First-principles data

Formula & Symmetry & Case & Method & Work function [eV] \\
\hline
hafnium carbide (Hf$_4$C$_3$) & R$\bar{3}$m & (10$\bar{1}$7) surface plane & r2SCAN meta-GGA & 3.76 \\
ScRh2Sn2 & Pmmn & (100) surface & r2SCAN meta-GGA & 4.21 \\
intermetallic Sc$_4$AuGa$_3$(110) surface & P4/mmm & - & r2SCAN+rVV10 & 4.05 \\
AuCu3-type PrSn$_3$(221) surface & - & - & r2SCAN+rVV10 & 3.81 \\